[DFT-r2SCAN] orthorhombic CsGeB3O7 (space group Pna21): αe = 3.35, electron polaron binding energy = 159 meV, conduction-band polaron mass = 1.2 mₑ, Fröhlich polaron coupling constant for holes = 10.3, effective longitudinal optical phonon frequency = 45 meV
[DFT-r2SCAN] trigonal CaMg2P2 (space group P-3m1): αe = 0.947, electron polaron binding energy = 41 meV, conduction-band polaron mass = 0.54 mₑ, Fröhlich polaron coupling constant for holes = 0.882, Eb (hole polaron) = 38 meV, hole polaron effective mass = 0.52 mₑ